Simulation summary

| Formula | System | Method | Remark | BDE(0 K) [eV] |
|---|---|---|---|---|
| the gas-phase dissociation Te(NMe2)(OH) → Te(NMe2) + OH | - | ωB97M-V//ωB97X-D3(BJ) | not checked against measurements | 2.71 |
| gas-phase dissociation SiH3(OMe) → SiH2(OMe) + H | - | ωB97M-V//ωB97X-D3(BJ) | not checked against measurements | 3.94 |
| gas-phase InH2F fragmenting into InHF and atomic hydrogen | - | PBE0-D3(BJ)//ωB97X-D3(BJ) | not checked against measurements | 2.79 |
| the gas-phase dissociation tBuCl → tBu + Cl | parent molecule: tert-butyl chloride | PBE0-D3(BJ)//ωB97X-D3(BJ) | not checked against measurements | 3.46 |